{"formula": "Ba2ZrTiO6", "sg": "P4/mmm", "xc": "rigid-ion Morse (force field)", "shear modulus (Hill average) [GPa]": 95.99, "Young's modulus (Hill average) [GPa]": 242.5, "elastic constant C11 [GPa]": 310.6, "elastic constant C12 [GPa]": 96.77, "elastic constant C13 [GPa]": 104.0, "elastic constant C33 [GPa]": 305.4}